First-principles data

According to RPBE//r2SCAN+rVV10, the reaction O-H* + Ta(NMe2)5 → O-Ta(NMe2)4* + HNMe2 (first ligand exchange) on Ge(100)-(2×1), with one OH and one H on each dimer, and every OH on the same side of the row (1.28 nm² cell) (remark: r2SCAN+rVV10 missed its lab check on barriers) has an activation barrier from the adsorbed state of 0.16 eV, a ΔE‡ measured from the infinitely separated reactants of 1.46 eV, a ΔE‡_rev (adsorbed products) of 1.24 eV and an E_a,overall incl. desorption (largest energy increase from any state to a later one) of 1.46 eV.
At the RPBE//rev-vdW-DF2 level, the reaction HCHO* → CH2* + O* on Ru(0001) precovered with 5.9 C2H5 per nm² (1.02 nm² cell) (remark: the layer rearranges into a higher form than its reference, and a lower one may exist) shows a reverse E_a relative to isolated adsorbed products of 1.95 eV.